Computed values

Ti3Y5N8 in R-3m, -1.6% uniaxial strain along [1-100]
functional: HISS
N(E) within ~0.4 eV of E_F: 0.209 states/eV per atom
strain-induced change in total energy: 3.831 meV atom⁻¹
axial stress under uniaxial loading (tensile positive): -6.269 GPa

VAl12 in Im-3
functional: r2SCAN
volume per atom: 16.4 Å3/atom

Cu2Ni2CoRh in Cm
functional: MACE-MPA-0 (machine-learned potential)
arithmetic mean of the Voigt and Reuss shear moduli: 70.87 GPa
polycrystalline Young's modulus (Hill): 187.3 GPa
isotropic Poisson ratio (VRH): 0.322
polycrystalline longitudinal sound velocity: 5.361 km/s
transverse sound velocity v_t of the polycrystalline aggregate: 2.749 km/s
elastic Debye temperature θ_D: 400.5 K

Ti2N2Se in P63/mmc
functional: PBEsol
N(E) within ~0.2 eV of E_F: 0.120 states/eV per atom
arithmetic mean of the Voigt and Reuss shear moduli: 66.50 GPa
polycrystalline Young's modulus (Hill): 175.9 GPa
elastic constant C11: 268.2 GPa
elastic constant C12: 153.9 GPa
elastic constant C13: 105.2 GPa

NiCo2Mn in I-4m2
functional: PBEsol
formation energy from the elements: 0.03 eV per atom

ScMg4La3 in P4/mmm
functional: PBEsol
N(E) within ~0.2 eV of E_F: 1.041 states/eV per atom

tetragonal IrTi, +5.4% shear strain between [001] and [100]
functional: PBEsol+DMFT
largest screened d-shell local moment in the paramagnetic phase: 0.150 μB
maximum short-time (τ = 0) d-shell moment: 1.572 μB
mass enhancement m*/m: 1.127

Pb3Pd2Hf3 in P-62m
functional: PBEsol
N(E) within ~0.2 eV of E_F: 0.598 states/eV per atom